First-principles data

[ωB97M-V//ωB97X-D3(BJ)] the product complex of the gas-phase reaction HfCpCl3 + Si(NH2)4 → Hf(NH2)CpCl2 + SiCl(NH2)3, singlet; second reactant: a molecular model of an amino group; surface modeled: silicon nitride (remark: not checked against measurements): H(298 K) − ΣH(free reactants, 298 K) = -95.5 kJ/mol
[PW6B95-D3(BJ)//ωB97X-D3(BJ)] reactant complex of the gas-phase insertion TiCpCl3 + SiH2 → Ti(SiH2Cl)CpCl2, multiplicity = 1 (remark: not checked against measurements): H(298 K) − ΣH(free reactants, 298 K) = -99.9 kJ/mol
[ωB97M-V//ωB97X-D3(BJ)] CuI···SiH2 reactant complex on the gas-phase insertion pathway to Cu(SiH2I), multiplicity = 1 (remark: not checked against measurements): H(298 K) − ΣH(free reactants, 298 K) = -164.6 kJ/mol
[PBE0-D3(BJ)//ωB97X-D3(BJ)] intermediate local minimum on the gas-phase silylation path from Pt(CH3)2(CO)2 + SiH4 to Pt(SiH3)(CH3)(CO)2 + CH4, singlet spin state, its reacting bonds limited to the old platinum–carbon and the new platinum–silicon (remark: not checked against measurements): H(298 K) − ΣH(free reactants, 298 K) = 26.9 kJ/mol
[PBE0-D3(BJ)//ωB97X-D3(BJ)] SiBr4···SiH2 reactant complex on the gas-phase insertion pathway to SiH2BrSiBr3, multiplicity = 1 (remark: not checked against measurements): H(298 K) − ΣH(free reactants, 298 K) = -42.8 kJ/mol
[PBE0-D3(BJ)//ωB97X-D3(BJ)] the reactant complex of the gas-phase protolysis SnCl4 + N2H4 → Sn(NH2NH)Cl3 + HCl, singlet (remark: not checked against measurements): H(298 K) − ΣH(free reactants, 298 K) = -76.5 kJ/mol
[ωB97M-V//ωB97X-D3(BJ)] reactant complex of the gas-phase reaction CH3C(O)OH + Si(OH)3(Si(OH)3) → SiH(OH)3 + Si(OH)3(OC(O)(CH3)), singlet; second reactant: a molecular model of an oxygen vacancy, which is an Si-Si bond; surface modeled: silica (remark: not checked against measurements): H(298 K) − ΣH(free reactants, 298 K) = -55.4 kJ/mol
[ωB97M-V//ωB97X-D3(BJ)] product-side complex on the gas-phase ligand-exchange pathway from BCl3 + Al(CH3)3 to BCl2CH3 + Al(CH3)2Cl, multiplicity = 1 (remark: not checked against measurements): H(298 K) − ΣH(free reactants, 298 K) = -155.5 kJ/mol